Formula  Symmetry  Method  Onset of direct absorption at 1 per μm [eV]  Computed onset above band gap [eV]  Onset of direct absorption at 10 per μm [eV]  Direct absorption at 589 nm [per μm]  Efficiency of an ideal solar cell 0.5 μm thick by direct absorption [%]
MgNiTiO9P2  Pnma  r2SCAN+U shifted to the HSE06 gap  4.63  0.08  5.11  0.00  0.0
NpKF8  P4/nmm  r2SCAN shifted to the HSE06 gap with spin–orbit coupling  2.79  0.00  3.26  0.00  7.2
HgS2O7  P21/c  r2SCAN shifted to the HSE06 gap  5.06  0.44  5.49  0.00  0.0
C6H8Cl2N2Pt  P2/c  r2SCAN+rVV10 shifted to the HSE06 gap  3.58  0.65  4.97  0.00  1.0
Y2MoSiO8  I-4  r2SCAN shifted to the HSE06 gap  3.86  0.14  3.94  0.00  0.1
Co3Ba2F10  C2/m  r2SCAN+U shifted to the HSE06 gap  6.19  1.20  7.38  0.00  0.0
Co3Si2O5(OH)4  P31m  r2SCAN+U+rVV10 shifted to the HSE06 gap  4.43  0.38  6.10  0.00  0.0
NbScO4  C2/m  r2SCAN shifted to the HSE06 gap  5.33  0.51  5.53  0.00  0.0
CuPb3Ge5O14  C2/c  r2SCAN shifted to the HSE06 gap  4.28  0.59  5.80  0.00  0.0
RbTlAu2I4  I222  r2SCAN+rVV10 shifted to the HSE06 gap  3.43  0.33  3.50  0.00  1.4
ZrLi2Br6  P-31m  r2SCAN+rVV10 shifted to the HSE06 gap  3.88  0.08  4.06  0.00  0.1
CuFrO2  Cmcm  r2SCAN shifted to the HSE06 gap  3.37  0.42  4.23  0.00  1.5
C10H9ClN4S  P-1  r2SCAN+rVV10 shifted to the HSE06 gap  3.09  0.07  3.27  0.00  3.5
C12H21N2NaS  P-1  r2SCAN+rVV10 shifted to the HSE06 gap  4.06  0.05  4.07  0.00  0.0